DFT results

Q: What does B3LYP-D4/C-PCM give for the cleavage of the Ge–O bond by HF in water for the Ge(OH)3-OGeH3 cluster model of GeO2 (associative pathway, 3 additional explicit waters, etchant concentration 1 mol/L) (remark: this method missed its lab check)?
A: The increase in Gibbs energy at 25 °C across the pair of points setting the barrier in ωB97M-V is 42.8 kJ/mol.